Simulation summary

HfZrMoN3 (space group P3m1) | r²SCAN | theoretical density 10.04 g/cm³ | ⟨d_NN⟩ 2.208 angstrom | unit cell dimension a 3.197 angstrom | unit cell dimension c 7.614 angstrom | average Mo-site bond length (6 nearest neighbors) 2.226 angstrom
Ni3Cu4 (space group I4/mmm, tetragonal), at 16 GPa | WC | electronic DOS in a window of about ±0.2 eV centered on the Fermi energy 0.843 states/eV per atom | spin polarization ratio near the Fermi energy -37.39 % | maximum local spin moment 0.365 μB
ordered Mg0.5Cd0.5Ge0.5Si0.5O3 (space group R3, rhombohedral) | GGA-PBEsol | effective mass of electrons 0.30 m_e
ordered Cd0.25Zn0.75Se0.5Te0.5 (space group Pm, monoclinic), -2.4% biaxial strain in the (001) plane | GGA-PBEsol | cell volume per atom 25.7 Å^3/atom
wurtzite InN (space group P63mc), +1% biaxial strain in the (0001) plane | GGA-PBE | total energy per atom referenced to zero strain 2.079 meV per atom | average in-plane stress (tensile positive) 2.321 GPa
ordered ZrGe0.75Sn0.25 (space group P3m1, trigonal), +1.2% biaxial strain in the (0001) plane | GGA-PBEsol | electronic DOS in a window of about ±0.2 eV centered on the Fermi energy 0.675 states/eV per atom | total energy per atom referenced to zero strain 2.040 meV per atom | average in-plane stress (tensile positive) 1.429 GPa
ordered Sn0.375Si0.625 (space group Cmm2, orthorhombic) | PET-OMat-S (machine-learned potential) | cell volume per atom 25.7 Å^3/atom
Ga2AlP2As (space group P3m1, trigonal) | GGA-PBE | unit cell dimension a 3.947 angstrom | unit cell dimension c 19.34 angstrom | theoretical density 3.859 g/cm³ | ⟨d_NN⟩ 2.399 angstrom
C49 HfSi2 (space group Cmcm) | r²SCAN+SOC (remark: doubtful: it includes the strain energy of another functional's geometry) | heat of formation -0.56 eV per atom
ordered Hf0.5Zr0.5O2 (space group Cmmm, orthorhombic) | r²SCAN (remark: doubtful: it includes the strain energy of another functional's geometry) | relative energy E_rel (reference: C2/m structure) -17.97 meV per atom
GeS, sheet, on the lattice of GeSe | GGA-PBE | ⟨d_NN⟩ 2.391 angstrom | geometric thickness (center to center of the outermost atoms) 2.460 angstrom | average S-site bond length (3 nearest neighbors) 2.507 angstrom
NbMo3 (space group P2/m, monoclinic) | AM05 | cell volume per atom 15.8 Å^3/atom